First-principles data

GaAs(111)B-2×2 free of foreign adsorbates, neutral B atom on Ga's site, surface supercell of 1.66 nm²
functional: rev-vdW-DF2//r²SCAN+rVV10
remark: r2SCAN+rVV10 missed its lab check
subsurface segregation energy from layer 6 to layer 2, negative if favored: -0.45 eV
segregation energy to the 4th atomic layer from the 6th (negative = energetically favored): 0.10 eV